First-principles data

| Compound | Symmetry | Case | Functional | Remark | Calculated band-gap energy [eV] |
|---|---|---|---|---|---|
| Ag2CdSiTe4 | No. 121 | spin-unpolarized | r2SCAN+rVV10 | - | 0.64 |
| Ba3Sb2O6 | No. 2 | - | G0W0 with spin-orbit coupling | - | 4.69 |
| NdIrGe | No. 62 | - | DFT-r2SCAN | 4f levels left out | 0.00 |
| La5AgTe4 | No. 87 | - | DFT-HSE06 | - | 0.00 |
| SrPd3Al2 | No. 191 | - | DFT-r2SCAN | - | 0.00 |
| AgCuHgGeS4 | No. 82 | - | DFT-r2SCAN | - | 0.54 |
| Bi4Se5S | No. 12 | - | DFT-HSE06 | - | 0.51 |
| MnSi17N24 | No. 6 | - | DFT-HSE06 | - | 1.99 |
| SrCrZr7O16 | No. 1 | - | r2SCAN0 | - | 5.30 |
| Cu2Ga2Te3S | No. 5 | - | HSE06 with spin-orbit coupling | - | 1.32 |
| ZnIn3AsSe4 | P1 | - | r2SCAN+rVV10 | - | 1.23 |
| CaZr4(PO4)6 | R-3 | - | DFT-HSE06 | - | 6.34 |